Computed values

crystal; system; method; remark; result
MeOH adsorbed on bare amorphous InGaZnO4; coverage 0.86 per nm², intact; r2SCAN+rVV10; one small patch, and a learned potential made the glass; "shortest O(adsorbate)-Zn(surface) bond length 2.02 Å; shortest hydrogen-to-acceptor distance, O-H···O, with the H from the adsorbate 1.62 Å; largest-magnitude change in O-H bond length on adsorption (signed) 0.056 Å; largest-magnitude change in C-O bond length on adsorption (signed) 0.022 Å; largest-magnitude change in C-H bond length on adsorption (signed) -0.007 Å"
EtOH adsorbed on bare wurtzite ZnO(10-10); coverage 0.75 per nm², intact; r2SCAN+rVV10; -; "shortest O(adsorbate)-Zn(surface) bond length 2.02 Å; shortest hydrogen-to-acceptor distance, O-H···O, with the H from the adsorbate 1.54 Å; largest-magnitude change in O-H bond length on adsorption (signed) 0.062 Å; largest-magnitude change in C-O bond length on adsorption (signed) 0.010 Å"